Q: What does LDA give for Ga4AlP2As3 (R3m) (+1% biaxial strain in the (0001) plane, other dimensions held)?
A: The mean distance to the nearest neighbour is 2.397 Å, the shortest distance from Ga to its first shell of neighbours is 2.354 Å and the longest distance from Ga to its first shell of neighbours is 2.437 Å.

Task: estimate the PBEsol result for Ti3Ta5C4 (P3m1) (uniaxial [0001] strain of -1.5%, laterally clamped).
Answer: mean distance to the nearest neighbour 2.267 Å, shortest distance from Ta to its first shell of neighbours 2.133 Å and longest distance from Ta to its first shell of neighbours 3.044 Å

Task: estimate the LDA result for C49 TiSi2 (Cmcm) (shear strain of +4.5% between the [100] and [010] directions).
Answer: mean distance to the nearest neighbour 2.467 Å, shortest distance from Si to its first shell of neighbours 2.381 Å and longest distance from Si to its first shell of neighbours 3.125 Å

Q: What does PBE give for beta-Y2Si2O7 (uniaxial [001] strain of +1%, laterally clamped)?
A: The mean distance to the nearest neighbour is 1.759 Å, the shortest distance from Si to its first shell of neighbours is 1.642 Å and the longest distance from Si to its first shell of neighbours is 1.652 Å.

Task: estimate the LDA result for Fe2SiO4 (Fmm2) (shear strain of +6.75% between the [010] and [100] directions).
Answer: mean distance to the nearest neighbour 1.730 Å, shortest distance from Si to its first shell of neighbours 1.635 Å and longest distance from Si to its first shell of neighbours 1.643 Å

Q: What does PBEsol give for SiTi (I-4m2) (remark: doubtful)?
A: The mean distance to the nearest neighbour is 2.491 Å and the lattice constant a is 4.797 Å.

Task: estimate the PBE result for rhombohedral BaTiO3 ((0001)-plane biaxial strain: +2%, cell clamped out of plane).
Answer: mean distance to the nearest neighbour 2.054 Å, shortest distance from Ti to its first shell of neighbours 1.865 Å and longest distance from Ti to its first shell of neighbours 1.865 Å

Q: What does PBE give for Ir2GaPb (P-6m2) (constrained to the Ir2GaSb lattice)?
A: The mean distance to the nearest neighbour is 2.596 Å and the mean distance from the Pb site to its 6 nearest neighbours is 2.709 Å.